{"formula": "cubic Mg3ZnS4", "sg": "P-43m", "xc": "DFT (r2SCAN)", "highest electromechanical coupling k² in the thickness-shear mode [%]": 3.4, "maximum e31,f of a clamped film [C/m²]": 0.27, "max. energy harvesting FoM [GPa]": 1.2}
{"formula": "orthorhombic Ag3SbTe4", "sg": "Pmn2_1", "xc": "r²SCAN+rVV10", "remark": "may be too low, without LO-TO splitting", "frequency of the highest phonon mode [cm⁻¹]": 187}
{"formula": "triclinic Gd3BiO7", "sg": "P-1", "xc": "DFT (r2SCAN)", "Gd rms displacement from equilibrium along a, ⟨u_a²⟩^(1/2), at 298 K [Å]": 0.066, "r.m.s. amplitude of vibration of gadolinium parallel to the b axis at 298 K [Å]": 0.067, "rms vibrational amplitude of gadolinium in the c direction at 298 K [Å]": 0.072, "Bi rms displacement from equilibrium along a, ⟨u_a²⟩^(1/2), at 298 K [Å]": 0.053, "r.m.s. amplitude of vibration of bismuth parallel to the b axis at 298 K [Å]": 0.057, "rms vibrational amplitude of bismuth in the c direction at 298 K [Å]": 0.057}
{"formula": "orthorhombic Sn4Te3Se", "sg": "Cmmm", "case": "electron carriers", "xc": "r²SCAN + SOC", "remark": "The undoped crystal's own electrons and holes change the coefficient by 10 μV/K or more up to 10¹⁹ per cm³ at 300 K, up to 10²⁰ at 600 K and up to 10²⁰ at 900 K, and the second set's often at heavier doping and lower temperature too. Those values, of which some even have their sign reversed, hang on the overlap, and on giving electrons and holes the same relaxation time. r2SCAN can close a real gap. HSE06 gives these bands no gap", "peak thermoelectric power factor per relaxation time at 300 K [×10¹⁰ W/(m K² s)]": 19, "peak thermoelectric power factor per relaxation time at 600 K [×10¹⁰ W/(m K² s)]": 70, "peak thermoelectric power factor per relaxation time at 900 K [×10¹⁰ W/(m K² s)]": 130}
{"formula": "monoclinic Hf3N4", "sg": "C2/m", "case": "calculated at 300 K", "xc": "DFT (r2SCAN)", "frequency below which phonons contribute 50% of κL [cm⁻¹]": 79, "frequency below which phonons contribute 90% of κL [cm⁻¹]": 206}
{"formula": "rhombohedral GaCr3TiSe8", "sg": "R3m", "case": "calculated at 300 K", "xc": "DFT (r2SCAN)", "cubic anharmonicity of the forces at classical thermal amplitudes as a percentage of the harmonic term": 17, "four-phonon scattering as a percentage of all scattering of heat-carrying phonons": 3, "wave-like tunneling share of κL in percent": 1}
{"formula": "orthorhombic SrGeOSe2", "sg": "P2_12_12_1", "xc": "DFT (r2SCAN)", "centre wavenumber of the strongest Raman band [cm⁻¹]": 193, "area fraction of the most intense Raman line in per cent": 37, "Raman scattering efficiency S of the strongest mode [×10⁻⁹ per cm per sr]": 1200, "combined scattering efficiency of all Raman-active modes [×10⁻⁹ per cm per sr]": 3200, "mean ε∞": 4.61}
{"formula": "monoclinic SrPtGeO5", "sg": "C2/c", "case": "p-type carriers", "xc": "r²SCAN + SOC", "remark": "The undoped crystal's own electrons and holes change the coefficient by 10 μV/K or more up to 10¹⁹ per cm³ at 600 K and up to 10²⁰ at 900 K, and the second set's often at heavier doping and lower temperature too. Those values, of which some even have their sign reversed, hang on the gap, and on giving electrons and holes the same relaxation time. r2SCAN usually makes a gap too narrow. HSE06 gives these bands a gap of 1.90 eV", "S at carrier concentration 1e+18 cm⁻³ and T = 600 K [μV K⁻¹]": 190, "S at carrier concentration 1e+19 cm⁻³ and T = 600 K [μV K⁻¹]": 552, "S at carrier concentration 1e+20 cm⁻³ and T = 600 K [μV K⁻¹]": 373, "S at carrier concentration 1e+21 cm⁻³ and T = 600 K [μV K⁻¹]": 171}
{"formula": "tetragonal AgMg2AlSe4", "sg": "I-42m", "case": "calculated at 300 K", "xc": "r²SCAN+rVV10", "cubic anharmonicity of the forces at classical thermal amplitudes as a percentage of the harmonic term": 21, "four-phonon scattering as a percentage of all scattering of heat-carrying phonons": 25, "wave-like tunneling share of κL in percent": 4}
{"formula": "orthorhombic LiGeNbO5", "sg": "Pnma", "xc": "DFT (r2SCAN)", "Li root mean square displacement (1D RMSD) at 298 K [Å]": 0.167, "Ge root mean square displacement (1D RMSD) at 298 K [Å]": 0.069, "Nb root mean square displacement (1D RMSD) at 298 K [Å]": 0.066, "O root mean square displacement (1D RMSD) at 298 K [Å]": 0.097}
{"formula": "SrBiO3", "sg": "C2/m", "case": "electrons", "xc": "r²SCAN + SOC", "remark": "The undoped crystal's own electrons and holes change the coefficient by 10 μV/K or more up to 10¹⁸ per cm³ at 600 K and up to 10¹⁹ at 900 K, and the second set's often at heavier doping and lower temperature too. Those values hang on the gap, and on giving electrons and holes the same relaxation time. r2SCAN usually makes a gap too narrow. HSE06 gives these bands a gap of 0.97 eV", "S at carrier concentration 1e+18 cm⁻³ and T = 900 K [μV K⁻¹]": -163, "S at carrier concentration 1e+19 cm⁻³ and T = 900 K [μV K⁻¹]": -295, "S at carrier concentration 1e+20 cm⁻³ and T = 900 K [μV K⁻¹]": -195, "S at carrier concentration 1e+21 cm⁻³ and T = 900 K [μV K⁻¹]": -86}
{"formula": "PtSe2", "sg": "R-3m", "xc": "r²SCAN+rVV10", "percent expansion of the a axis for 1% volume expansion": 0.09, "percentage lattice strain Δc/c at 1% volume dilatation": 0.82}
{"formula": "monoclinic BaAgAuGeS4", "sg": "C2", "xc": "DFT (r2SCAN)", "NLO coefficient d_powder [pm/V]": 18.4, "maximum second-order NLO coefficient d for co-polarized fundamental and SH waves [pm/V]": 33.0, "Miller's ratio [pm/V]": 0.129}
{"formula": "cubic Ag3AsS4", "sg": "P-43n", "xc": "DFT (r2SCAN)", "mean ε∞": 7.44}
{"formula": "monoclinic CoMn5O12", "sg": "C2/m", "case": "calculated at 600 K", "xc": "r²SCAN+U+rVV10", "ω at 50% κph accumulation (100 nm grains) [cm⁻¹]": 175, "ω at 90% κph accumulation (100 nm grains) [cm⁻¹]": 347}
{"formula": "tetragonal BaIr2B2", "sg": "I4/mmm", "xc": "DFT (r2SCAN)", "phonon free energy Fph(50 K) [meV per atom]": 52, "phonon free energy Fph(100 K) [meV per atom]": 49, "phonon free energy Fph(200 K) [meV per atom]": 33, "phonon free energy Fph(298 K) [meV per atom]": 8, "phonon free energy Fph(600 K) [meV per atom]": -105, "phonon free energy Fph(1000 K) [meV per atom]": -313}
{"formula": "NiHfCl6", "sg": "P-31c", "xc": "r²SCAN+U+rVV10", "rms vibrational amplitude of nickel in the c direction at 298 K [Å]": 0.138, "√⟨u_⊥c²⟩ of Ni at 298 K [Å]": 0.120, "rms vibrational amplitude of hafnium in the c direction at 298 K [Å]": 0.136, "√⟨u_⊥c²⟩ of Hf at 298 K [Å]": 0.113, "rms vibrational amplitude of chlorine in the c direction at 298 K [Å]": 0.143, "√⟨u_⊥c²⟩ of Cl at 298 K [Å]": 0.135}
{"formula": "triclinic Bi2MnInO6", "sg": "P1", "xc": "r²SCAN+U and HSE06", "highest electromechanical coupling k² in the thickness-shear mode [%]": 26.5, "maximum e31,f of a clamped film [C/m²]": 3.22, "max. energy harvesting FoM [GPa]": 18.1}
{"formula": "Zr2WO4(PO4)2", "sg": "Pbcn", "xc": "DFT (r2SCAN)", "remark": "without LO-TO splitting", "ω_max(Γ) [cm⁻¹]": 1191}
{"formula": "rhombohedral K4Ru(NO2)6", "sg": "R-3", "case": "p-type carriers", "xc": "HSE06 + SOC", "remark": "The holes are so heavy that they may hop rather than move in bands, which the calculation assumes", "peak thermoelectric power factor per relaxation time at 300 K [×10¹⁰ W/(m K² s)]": 0.66, "peak thermoelectric power factor per relaxation time at 600 K [×10¹⁰ W/(m K² s)]": 0.46, "peak thermoelectric power factor per relaxation time at 900 K [×10¹⁰ W/(m K² s)]": 0.58}
{"formula": "tetragonal BaLa2S4", "sg": "I-42d", "xc": "r²SCAN and r²SCAN+rVV10", "high-frequency relative permittivity": 6.58, "ionic dielectric constant": 13.3, "optical refractive index": 2.56, "birefringence": 0.025, "normal-incidence reflectivity from ε∞": 0.193, "αe [Å³ per formula unit]": 27.5}
{"formula": "NdZnAsO", "sg": "P4/nmm", "xc": "DFT (r2SCAN)", "rms vibrational amplitude of oxygen in the c direction at 298 K [Å]": 0.093, "√⟨u_⊥c²⟩ of O at 298 K [Å]": 0.076}
{"formula": "rhombohedral Ba4Nb2WO12", "sg": "R3m", "xc": "DFT (r2SCAN)", "frequency of the strongest IR mode [cm⁻¹]": 61, "infrared intensity IIR of the strongest IR-active phonon [km/mol]": 6488, "total infrared absorption intensity [km/mol]": 23815, "highest longitudinal-optic (LO) polar mode frequency [cm⁻¹]": 877}
{"formula": "monoclinic Mg3WO6", "sg": "P2_1/c", "case": "p-type carriers", "xc": "r²SCAN + SOC", "peak thermoelectric power factor per relaxation time at 300 K [×10¹⁰ W/(m K² s)]": 15, "peak thermoelectric power factor per relaxation time at 600 K [×10¹⁰ W/(m K² s)]": 25, "peak thermoelectric power factor per relaxation time at 900 K [×10¹⁰ W/(m K² s)]": 28}
{"formula": "CdSiN2", "sg": "I-42d", "xc": "DFT (r2SCAN)", "NLO coefficient d_powder [pm/V]": 3.31, "maximum second-order NLO coefficient d for co-polarized fundamental and SH waves [pm/V]": 4.52, "Miller's ratio [pm/V]": 0.040}
{"formula": "orthorhombic Ca3MgO4", "sg": "Cmmm", "case": "calculated at 300 K", "xc": "DFT (r2SCAN)", "ω at 50% κph accumulation (100 nm grains) [cm⁻¹]": 138, "ω at 90% κph accumulation (100 nm grains) [cm⁻¹]": 342}
{"formula": "hexagonal BCl3", "sg": "P6_3/m", "xc": "r²SCAN+rVV10", "frequency of the highest phonon mode [cm⁻¹]": 982, "highest long-wavelength LO phonon frequency ωLO [cm⁻¹]": 982, "phonon band center [cm⁻¹]": 307, "TD derived from the average phonon frequency [K]": 589, "max. phononic bandgap width [cm⁻¹]": 447, "zero-point energy [meV per atom]": 57.1}
{"formula": "Ag2CdZn3Ga2S8", "sg": "P1", "xc": "DFT (r2SCAN)", "highest longitudinal-optic (LO) polar mode frequency [cm⁻¹]": 381}
{"formula": "orthorhombic Ag2AuPS4", "sg": "Fmm2", "case": "electron carriers", "xc": "HSE06 + SOC", "S at carrier concentration 1e+18 cm⁻³ and T = 900 K [μV K⁻¹]": -543, "S at carrier concentration 1e+19 cm⁻³ and T = 900 K [μV K⁻¹]": -351, "S at carrier concentration 1e+20 cm⁻³ and T = 900 K [μV K⁻¹]": -198, "S at carrier concentration 1e+21 cm⁻³ and T = 900 K [μV K⁻¹]": -96}
{"formula": "Sr3Ga3Ge2TaO14", "sg": "P321", "case": "at 300 K", "xc": "DFT (r2SCAN)", "frequency below which phonons contribute 50% of κL [cm⁻¹]": 50, "frequency below which phonons contribute 90% of κL [cm⁻¹]": 232}
{"formula": "monoclinic Gd2Si2O7", "sg": "C2/m", "xc": "DFT (r2SCAN)", "hull distance [meV per atom]": 9, "energy of cohesion [eV per atom]": 6.82, "mass per unit volume [g cm⁻³]": 5.41, "experimental value": "Gd2Si2O7 (type E (orthorhombic), Pna21): density 5.38 g/cm³ (powder, 293 K, pycnometer)"}
{"formula": "MgSiAsP", "sg": "I212121", "xc": "DFT (r2SCAN)", "avg. on-site spring constant k of Mg [N/m]": 96, "avg. on-site spring constant k of Si [N/m]": 225, "avg. on-site spring constant k of As [N/m]": 173, "avg. on-site spring constant k of P [N/m]": 179}